Calculations on Ni(dmap)2 + OH → Ni(CH$_3$N(CH$_2$)CH$_2$CH(CH$_3$)O)(dmap) + H$_2$O (gas-phase abstraction) (dmap: 1-dimethylamino-2-propoxide) with ωB97X-D3(BJ) yield a O-H distance (new bond in the second product) of 0.96 Å, a O-H Mayer bond order (new bond in the second product) of 1.00 and a Hirshfeld charge on the O in the second product of -0.33 e.